Calculated properties

H-terminated Si(100)-(2×1), one H per surface dimer atom, reaction Si-H* + HfCp(OMe)3 → Si-OMe* + HfH(C5H5)(OMe)2 (HfCp(OMe)3 = (cyclopentadienyl)trimethoxohafnium), 1.18 nm² surface unit cell / r²SCAN+rVV10 (remark: the saddle covers only part of the step) / dTS(Si–O) of the bond formed in the reaction: 2.24 Å / dTS(Hf–H) of the bond formed in the reaction: 2.27 Å / dTS(Si–H) of the bond cleaved in the reaction: 1.54 Å / dTS(Hf–O) of the bond cleaved in the reaction: 2.06 Å / lower bound on the imaginary frequency of the transition state: 112 cm^-1 / ΔZPE‡ relative to the separated reactants: 0.06 eV
α-cristobalite SiO2(101) at a single-silanol coverage of 4.9 groups/nm², etch step (*O)2Si(OH)2 + H2O(g) + NH3(g) → (*O)Si(OH)3 + *OH + NH3(g) (H2O breaking the Si-O back bond, with NH3 as the proton's relay; once the site has reacted with 1 H2O), 1.63 nm² supercell / r²SCAN+rVV10 (remark: the saddle covers only a later part of the step) / Si-O distance at the transition state (a bond that the reaction forms): 1.67 Å / N-H distance at the transition state (a bond that the reaction forms): 1.02 Å / O-H distance at the transition state (a bond that the reaction forms): 1.39 Å / scissile O–H bond length in the transition structure: 3.48 Å / scissile N–H bond length in the transition structure: 1.15 Å / scissile Si–O bond length in the transition structure: 2.19 Å